Calculations on the SiO₂/4H-SiC(112̄0) interface with one nearby C atom replaced by Si (4H-SiC side of interface 1, depth 0.5 Å, site with 4 Si neighbors) with r²SCAN (remark: one site in one model; the same calculation in HSE06 missed its lab check) yield a +2/0 CTL referenced to the 4H-SiC VBM of 0.39 eV. Calculations on an O atom (in CH3AlClO3; bonded to 2 O; accepting an H bond from O) of the adsorbed product of the step O-AlMeCl* + O3 → O-AlCl(OOOMe)* (earlier: AlMe2Cl monomer binds at O-H and loses Me as CH4) on hydroxylated α-Al₂O₃(0001) surface with 15.3 bridging OH groups per nm² (θ = 0.73 nm⁻²) with HSE06 ΔSCF on r2SCAN+rVV10 geometries (remark: its lab check passed, but had no case like this; the product may have lower forms; less sure, as electrons probably drifted into a level that the hole pulls down) yield an O 1s core ionization energy (relative to the vacuum level of the surface with no adsorbate, calibrated using one experimental peak) of 538.81 eV and an O 1s core-level shift with respect to the substrate line of 4.65 eV. Calculations on the gas-phase reaction SnH₃(CH₃) + H₂ → SnH₄ + CH₄ with ωB97X-D3(BJ) yield a distance between the newly bonded H and C atoms in the second product of 1.10 Å and a BO_Mayer(H–C) of the new bond in product 2 of 1.00. With HSE06, we obtain for an O vacancy with added H near the interface of Al2O3 on As-terminated In0.5Ga0.5As(001) (1.0 Å into the amorphous Al2O3 from interface 1, the upper As-terminated (001) face of In0.5Ga0.5As against Al2O3) (remark: one site in one model) a total spin magnetisation in charge state -1 of 0.00 μ_B, a nearest-neighbour distance of the H atom (H–Al), q = -1 of 1.575 Å and an IAO partial charge on H (charge state -1) of -0.24 e. With PBEsol, we obtain for the band of the O-H stretch of OH bonded to Hf (one mode per cell) at the reacting site before the step O-H* + RuCp2 → O-Ru(C5H5)* + CpH on hydroxylated monoclinic HfO₂(1̄11) with terminal and bridging OH densities of 2.3 and 2.3 nm⁻² respectively (lateral cell size 1.3 nm²) a ⟨d⟩ of the stretching bonds of 0.972 Å. With HSE06, we obtain for the Se–Te complex (Se_Si–Te_Si) in Si (total magnetization (μB): 1 for q = +1, 0 for q = 0) (remark: depends on the cell's size; such values missed their lab check) a photoluminescence linewidth at 0 K for recombination of a conduction-band electron with the defect in charge state +1 of 0.03 eV and a PL band width W(0 K) for hole capture by the 0 state of 0.04 eV. With rev-vdW-DF2//r2SCAN+rVV10, we obtain for the reaction N-H* + SiH2(NEt2)2 → N-SiH2(NEt2)* + HNEt2 (first ligand exchange) on TiN(111), with a full layer of NH in the places of the next N (0.93 nm² slab cell) (remark: r2SCAN+rVV10 missed its lab check on barriers; a higher saddle may lie on the way; crowded by its periodic images) a ΔE‡ (from the adsorbed state) of 0.97 eV and an energy of the transition state above the separated reactants of 0.23 eV. With binary-encounter-Bethe (BEB) theory on G0W0 levels//ωB97X-D3(BJ), we obtain for gaseous HiPr-amd (name: N,N'-diisopropylacetamidine) (remark: not checked against measurements) an electron energy at the peak of the ionisation cross section of 74 eV. Calculations on an O atom (bonded to 2 In and 2 Zn; 2.82 Å from the defect) at an O vacancy holding one H (charge -1; as H on metal; the missing O was bonded to 3 In; nearest metals In at 2.1 Å, In at 2.2 Å, In at 2.3 Å, Zn at 3.1 Å and Zn at 3.2 Å) in amorphous In-Zn oxide (In:Zn = 1:1) with r²SCAN (remark: such values missed their lab check; a learned potential made the glass; it may ionize in a larger cell; metals trap two of the electrons, and in HSE06 such forms are almost never as stable as charge +1) yield a ¹⁷O quadrupolar coupling constant C_Q of 2.02 MHz and an asymmetry parameter η of the electric field gradient tensor of 0.57. With r2SCAN+rVV10, we obtain for a short-circuited TiN(111)/Hf₀.₅Zr₀.₅O₂(001)/TiN(111) capacitor with a polar Pca2_1 film and Ti-terminated electrodes (8 cation planes thick, ordered alloy, rock-salt TiN strained to fit the film, single domain, polarization counted from cubic fluorite, with Al in place of all the outermost cations and 1/2 O removed for each outermost cation at its top interface, polarized toward the top interface) (remark: not checked against measurements) an average out-of-plane polar cation–anion displacement in the bulk of 0.29 Å. Calculations on an In atom (bonded to 5 O; 2.28 Å from the defect) at an O vacancy (charge +2; the missing O was bonded to 3 In and 1 Zn; nearest metals In at 2.3 Å, In at 2.3 Å, In at 2.4 Å, Zn at 2.8 Å and Zn at 3.3 Å) in amorphous In-Ga-Zn-O (In:Ga:Zn = 2:1:3) with r²SCAN (remark: such values missed their lab check, which had only other elements; a learned potential made the glass) yield a nuclear quadrupole interaction constant C_Q(¹¹⁵In) of 293 MHz and an asymmetry parameter η of the electric field gradient tensor of 0.47. With rev-vdW-DF2, we obtain for HCOOH* → HCOO* + H* on Ir(111) already carrying 3.9 × 10¹⁴ CO/cm² (simulation cell of 1.03 nm² in the surface plane) (remark: this method missed its lab check on clean surfaces' barriers) a forward activation barrier from the adsorbed reactant of 0.47 eV, a reverse barrier referenced to the products adsorbed separately of 0.90 eV and an ETS(covered) − ETS(clean), both relative to the gas phase of 0.15 eV. With RPBE on r2SCAN geometries, we obtain for Cd on C's site in HfC [Fm-3m] (remark: not checked against measurements) a dissolution energy of Cd with bulk Cd and diamond as reference states of 5.90 eV. Calculations on chlorine substituting for oxygen in amorphous indium gallium oxide with In:Ga = 3:1 (replacing O that was bonded to In at 2.15, 2.16, 2.17 and 2.21 Å, Fermi energy at the conduction band edge, with respect to ½Cl₂ and ½O₂) with r²SCAN (remark: a learned potential made the glass; not checked against measurements; one site in one model; includes a lasting rearrangement of the glass) yield a ΔEf (charge +1) of 1.72 eV. Calculations on an In atom (bonded to 6 O; 3.72 Å from the defect) at interstitial H (charge -1; as H on metal; nearest metals In at 1.7 Å, In at 1.8 Å, In at 2.7 Å, Zn at 3.4 Å and Zn at 3.6 Å) in amorphous In-Zn oxide (In:Zn = 5:1) with r²SCAN (remark: not checked against measurements; a learned potential made the glass; usually not the lowest form at this charge; without the cell's charged background, about 0.2 eV higher per unit of positive charge; with the core hole its sign may differ) yield a ΔEB(In 1s, initial state) with respect to the pristine-film In average of -0.27 eV and an initial-state ΔBE(In 1s) vs. the same atom without the defect of -0.22 eV. Calculations on the band of the bend of OH bonded to Si (mixed with the Si-O stretch of OH bonded to Si; motion of the slab's own bonds; the lower in wavenumber of 2 such; 2 modes per cell) at the reacting site after the step La-O-H* + HfCl4 → La-O-HfCl3* + HCl (earlier: LaCp3 binds at O-H and loses Cp as CpH, then H2O replaces the grafted group's Cp with OH, releasing CpH (twice)) on α-cristobalite SiO₂(101) surface with 4.9 single silanol groups per nm² (lateral cell size 1.6 nm²) with r2SCAN+rVV10 (remark: the product may have lower forms; less sure, as it couples to atoms that were held) yield a fraction of the band's vibrational character from the assigned motion of 37 %.